r2SCAN predicts that Mo₇N₈W in C2/m has a cell volume per atom of 10 Å³ per atom.

r2SCAN gives the point defect Hf(Sr) (14-fold site) in Al₆Sr₅ in P-6m2 (substituted fraction x = 1/20) a lattice parameter a of 5.779 Å, a unit-cell edge length c of 10.79 Å, an avg. dopant–NN distance (14 neighbors) of 3.291 Å and a volume change per atom of -2.256 %.

r2SCAN gives CsKOs2F12 in R-3m (remark: doubtful) a directionally averaged hole effective mass (harmonic mean) of 8.320 mₑ.

PBEsol gives CrPd₂V₅ in P-4m2 a cell volume per atom of 13 Å³ per atom.

HSE06 predicts that the (110) surface of Au₄SnY in P4/mmm (thickness t = 10.3 Å) has an average DOS within approximately ±0.2 eV of the Fermi level of 0.333 states/eV per atom.

rVV10 gives GeSb₂Sc₂Te₇ in P-3m1 a theoretical widest gap in the density of states around E_F of 0.323 eV and a theoretical occupied-unoccupied gap of 0.323 eV.

HSE06 predicts that the point defect W(Ti) in Fe₃ScTi₂ in P4/mmm (substituted fraction x = 1/8) has a substitutional energy of 0.4 eV.

r2SCAN gives the point defect Na(Ba)⁰ in B₃Ba₄N₆Na in Im-3m (28-atom host supercell) a mean outward relaxation of the nearest neighbours around the defect of 0.032 Å and a maximum host-atom displacement Δr_max of 0.161 Å.

PBEsol gives the (100) surface of CMoW in Pca2₁ (thickness t = 12.1 Å) an average DOS within approximately ±0.2 eV of the Fermi level of 0.593 states/eV per atom.

rev-vdW-DF2 gives the point defect Au(Zn) in chalcopyrite As₂SnZn (substituted fraction x = 1/8) (remark: doubtful: it includes the strain energy of another functional's geometry) a substitutional energy of 1.0 eV.

PBEsol gives the point defect Al(Sn) (3-fold site) in Sn₄Sr₃Zn₂ in C2/m (substituted fraction x = 1/12) an average DOS within approximately ±0.4 eV of the Fermi level of 0.331 states/eV per atom.

LDA predicts that O₄Pb₃Pd in I4/mmm has an average DOS within approximately ±0.4 eV of the Fermi level of 0.079 states/eV per atom.

HSE06 gives the (110) surface of TiTaWRu in P4mm (8.9 Å film) a theoretical band gap of 0.0 eV.

TASK predicts that the (110) surface of CaCoH₆Na in F-43m (thickness t = 9.8 Å) has an ionisation energy of 4.6 eV.

HSE06 predicts that Cs₂Na₄Rb₂S₃Se in I4mm has a mass per unit volume of 3.233 g/cm^3, a ⟨d_NN⟩ of 3.083 Å, a lattice parameter a of 6.790 Å, a unit-cell edge length c of 15.68 Å, a mean bond length at the S site for 4-fold coordination of 2.841 Å and a mean bond length at the Se site for 4-fold coordination of 2.931 Å.

HSE06 gives the point defect Al(Zn) (site 4 of 5) in MgS₃Se₃Zn₅ in Cm (substituted fraction x = 1/15) a theoretical widest gap in the density of states around E_F of 2.892 eV and a theoretical occupied-unoccupied gap of 0.000 eV.